r2SCAN-D4//ωB97X-D3(BJ) run on gas-phase negative ion formation via e⁻ + SiOF(OH) → SiO(OH)⁻ + F (remark: not checked against measurements) finished: thermochemical threshold E_th(0 K) = 3.84 eV
r2SCAN-D4//ωB97X-D3(BJ) run on gas-phase dissociation Zr(NMe2)(OH)3 → Zr(OH)3 + NMe2 (remark: not checked against measurements) finished: bond dissociation energy at 0 K = 3.46 eV
r2SCAN+rVV10 on rescaled rev-vdW-DF2 geometries run on Al-doped W(110) (one substitutional Al in the topmost layer) (remark: the same calculation in rev-vdW-DF2 missed its lab check on pure metals) finished: Al_W defect formation energy with chemical potentials from solid Al and solid W = -1.10 eV, E_seg (vs. equivalent site 4.4 Å deep, negative when this site is preferred) = -1.16 eV
CCSD(T)//ωB97X-D3(BJ) run on gas-phase dissociative ionization e⁻ + SiI(OMe) → SiI + OCH3⁺ (rearranged) + 2 e⁻ (remark: not checked against measurements) finished: thermochemical threshold E_th(0 K) = 11.82 eV
r2SCAN+rVV10 run on La-doped wurtzite Al0.75Sc0.25N with La on 16.7% of cation sites, stress-free, one quasi-random Al28Sc12La8N48 cell, uniform polarization reversal through the layered hexagonal structure (remark: not checked against measurements) finished: polarization reversal barrier = 182.5 meV per formula unit, relative energy of the reversed state (initial state = 0, dopants not redistributed) = -7.7 meV per formula unit, half the switched polarization along c = 104.2 μC cm⁻²
r2SCAN-D4//ωB97X-D3(BJ) run on gas-phase dissociative ionization e⁻ + GaMe2(hfac) → GaMe(hfac)⁺ + CH3 + 2 e⁻, hfac: hexafluoroacetylacetonato (remark: not checked against measurements) finished: thermochemical threshold E_th(0 K) = 9.54 eV
r2SCAN+rVV10 run on 6-atom ruthenium cluster on the (111) surface of platinum, lowest form found, unreacted with the surface (remark: this method missed its lab check; the program warned about an electronic state) finished: excess energy per atom relative to the bulk metal = 1.28 eV, average energy per atom needed to remove all atoms of the cluster from the surface to vacuum as free atoms = 5.39 eV, splitting energy into 4-atom + 2-atom adsorbed clusters = 1.57 eV, splitting energy into 3-atom + 3-atom adsorbed clusters = 1.38 eV
r2SCAN with spin–orbit coupling run on Y5S7 (C2/m), r2SCAN structure, axes b < c < a finished: resistivity × mean free path (constant MFP, based on direction-averaged conductivity) = 64.1 ×10⁻¹⁶ Ω m²
ωB97M-V//ωB97X-D3(BJ) run on gaseous ZrBr2, name: zirconium dibromide (remark: not a one-electron transition, so may not be a spectrum's first strong band) finished: vertical IE = 7.39 eV
ωB97M-V//PBE0-D3(BJ) run on gas-phase reaction Mg(OtBu)2 + H2O → Mg(OH)(OtBu) + tBuOH (remark: not checked against measurements; the saddle lies below the separated products; the reactants first form a complex; the barrier from the reactants' complex may be much higher) finished: enthalpy of activation at 298 K (one step, relative to separated reactants) = -81.2 kJ/mol, single-step activation free energy from separated reactants at 298 K and 1 bar = -40 kJ/mol, single-step activation free energy from separated reactants at 500 K and 1 bar = -10 kJ/mol, single-step activation free energy from separated reactants at 700 K and 1 bar = 18 kJ/mol
harmonic transition-state theory on optB88-vdW//rev-vdW-DF2 run on reaction TiCl4* + Si* → TiCl3* + SiCl* on Si-terminated TiSi(210) (axes b < c < a) (remark: the same calculation in rev-vdW-DF2 missed its lab check on barriers; a lower minimum lies just before the saddle) finished: log10 of the forward rate constant in site⁻¹ s⁻¹ at 200 °C and unit coverages = 3.1, log10 of the forward rate constant in site⁻¹ s⁻¹ at 300 °C and unit coverages = 4.7, log10 of the forward rate constant in site⁻¹ s⁻¹ at 400 °C and unit coverages = 5.8
HSE run on In_BV_N in an unsupported honeycomb BN monolayer (h-BN) (remark: depends on the cell's size; not checked against measurements) finished: E_b (neutral pair from neutral constituents, positive means attraction) = 5.08 eV